[RPBE//rev-vdW-DF2] CH3N(CH2)CH2 on Al-terminated RuAl(100) (remark: the same calculation in rev-vdW-DF2 missed its lab check): formation energy (against CH4(g), NH3(g) and H2(g)) = 3.42 eV
[LAK on r2SCAN geometries] InGaZnO4 quenched into the amorphous state at 3 K ps⁻¹, Ga atom (bonded to 4 O; 2.71 Å from the defect) at interstitial H (charge -1; as H on metal; nearest metals Zn at 1.6 Å, Zn at 1.7 Å, Ga at 2.7 Å, In at 2.9 Å and In at 3.3 Å) (remark: such values missed their lab check; a learned potential made the glass; usually not the lowest form at this charge): quadrupole coupling C_Q of ⁷¹Ga = 19.6 MHz
[HSE06 (partly with r2SCAN force constants) + T-matrix and Boltzmann transport] 4H-carborundum in P6_3mc, substitutional Ca on the Si site, 4H polytype, quasi-cubic (k) Si site, charge +1, 3 unpaired electrons, no free-carrier scattering, 1e20 defects/cm³, averaged over directions (remark: the same calculation in r2SCAN missed its lab check on dopants that give free carriers; the defect's scattering is probably a little low; leaves out scattering by the defect's spin or reorientation; from a small supercell, whose images affect the defect strongly): lattice thermal conductivity at 300 K (with only the defect's force-constant change) = 166 W/(m K)
[r²SCAN] 4H-SiC (P63mc) with Ga on 6.25% of the C sites (3.0×10²¹ cm⁻³), periodic array of neutral dopants, site beside 4 Si (hexagonal), at the undoped r2SCAN lattice, site symmetry 3m, no spin-orbit coupling (remark: not checked against measurements; another form is close in energy, and other methods may prefer it; the valence band edge is ill-defined): computed mean energy of the minority-spin Ga p level in the gap (above the valence band edge) = 0.39 eV, computed bottom of the minority-spin Ga p level in the gap (above the valence band edge) = -0.68 eV, computed top of the minority-spin Ga p level in the gap (above the valence band edge) = 1.04 eV, filling of the minority-spin Ga p level in the gap = 100 %, share on Ga of the minority-spin Ga p level in the gap = 32 %
[B2GP-PLYP-D3(BJ)//ωB97X-D3(BJ)] gaseous RhOF, name: fluorooxorhodium (remark: not checked against measurements): vertical electron affinity = 2.56 eV, adiabatic electron affinity = 2.71 eV, anion vertical detachment energy = 2.92 eV
[r2SCAN+rVV10] CoSi2(111) (bare, Si-Co-Si termination), full inhibitor layer of butanethiol (bound by BuSH → C4H9S* + H*), 1.10 nm² cell, 3.6 molecules per nm²: mean length of the S-Co bonds to the surface = 2.32 Å, mean length of the S-Si bonds to the surface = 2.20 Å, mean Bader charge of a molecule's largest adsorbed fragment = -0.57 e, change in the cell's dipole moment from the uninhibited surface (positive if its positive end points outward) = 1.32 e Å
[ωB97M-V/SMD//B3LYP-D4] HCl-induced splitting of Ti(OH)2F-OTi(OH)3 (TiO2 model cluster) at its Ti–O bond under aqueous conditions, 3 further explicit waters, etchant at 1 mol/L, its parts already together, a path on which the metal first binds the new group (remark: this method missed its lab check; the metal has fewer neighbors than in many solids, so may react far more easily than its film; the metal may hold too few waters; ωB97M-V's barriers on metals are below measured ones; forms with a further bridge, which can be much lower, were left out): gas-phase electronic part of the Gibbs energy barrier at 25 °C = 9.3 kJ/mol, continuum solvation part of the Gibbs energy barrier at 25 °C = 27.5 kJ/mol, zero-point part of the Gibbs energy barrier at 25 °C = -6.0 kJ/mol, thermal enthalpy part of the Gibbs energy barrier at 25 °C = -1.4 kJ/mol, entropic (-TΔS) part of the Gibbs energy barrier at 25 °C = 2.3 kJ/mol
[PBEsol on rescaled r2SCAN geometries] wolfram in Im-3m, freestanding (100) thin film (t = 0.48 nm), 3 atomic layers (remark: functionals differ widely on its moments): density of states at the Fermi level = 2.11 states/(eV atom)
[RPBE at r2SCAN's lattice] monoclinic hafnium(IV) oxide, H–Ba complex (H(i)–Ba(Hf)), charge -1, C1 symmetry: bond length H-O (at the defect) = 0.979 Å, distance H···O (to the nearest acceptor that the defect's H faces) = 1.914 Å
[scalar-relativistic ωB97M-V] K + Zn system (two neutral atoms in free space), lowest electronic state found, relative to the separate atoms (remark: not checked against measurements): interaction energy (0.5 Å apart) = 1089.7 eV, interaction energy (0.6 Å apart) = 579.7 eV, interaction energy (0.7 Å apart) = 328.5 eV, interaction energy (0.8 Å apart) = 200.6 eV, interaction energy (0.9 Å apart) = 129.6 eV, interaction energy (1 Å apart) = 86.23 eV
[r2SCAN-D4//ωB97X-D3(BJ)] IrCl2Br + Br⁺ + 2e⁻ channel in the electron ionization of gas-phase IrCl2Br2 (remark: not checked against measurements; a ground state's spin is unsure): thermochemical threshold energy at 0 K = 13.77 eV
[scalar-relativistic r2SCAN] Ir + Hg system (two neutral atoms in free space), lowest electronic state found, spin-unrestricted: expectation value of S² (0.45 Å apart) = 1.78, expectation value of S² (0.5 Å apart) = 0.75, expectation value of S² (0.6 Å apart) = 0.75, expectation value of S² (0.7 Å apart) = 0.76, expectation value of S² (0.8 Å apart) = 0.76, expectation value of S² (0.9 Å apart) = 0.76
[PBE0-D3(BJ)//ωB97X-D3(BJ)] gas-phase dissociative electron attachment e⁻ + Ta(OMe) → Ta⁻ + OCH3 (remark: not checked against measurements; an atom's spin-orbit lowering may be too small): thermochemical threshold energy at 0 K = 4.12 eV
[rev-vdW-DF2 with HSE06 band edges] 2H-tungsten(IV) selenide in P6_3/mmc, substitutional As on the W site, with the pure elements as reservoirs (remark: not checked against measurements): formation energy with Fermi level in mid gap = 3.87 eV, most stable charge with Fermi level in mid gap = -1 e
[r2SCAN with HSE06 band edges] cubic boron monophosphide, substitutional O on the P site (remark: a lower state may be missing; a charge may not be stable; this method missed its lab check): transition level above valence band (0/-1) = 1.87 eV, transition level below conduction band (0/-1) = 0.09 eV
[CCSD(T)//PBE0-D3(BJ)] gas-phase reaction ZnHF → ZnF + H: bond dissociation enthalpy at 298 K = 348.2 kJ/mol